First-principles data

We ran DFT (r2SCAN) on BiCa6N2Sb3Sc2 in C2 and found that its formation energy is -1.4 eV/atom.
We ran DFT (r2SCAN) on a neutral Au-on-Zn antisite in Au2Mg3Zn2 in Cmmm (28-atom cell) and found that its mean radial shift ⟨Δr⟩ of the defect's first neighbours (negative if inward) is 0.029 Å and its largest atomic shift in the host crystal is 0.147 Å.
We ran hybrid DFT (HSE06) on a neutral vacancy on the Ga sublattice (site 4 of 5) in a sheet of Ga5InSe5Te (36-atom cell) (remark: doubtful) and found that its EA is 5.4 eV.
When the (010) surface of MgAu3Zn4 in C2/m (5.5 Å film) is calculated with hybrid DFT (HSE06), the density of electronic states g(E) within roughly 0.2 eV on either side of the Fermi level is 0.319 states/eV per atom.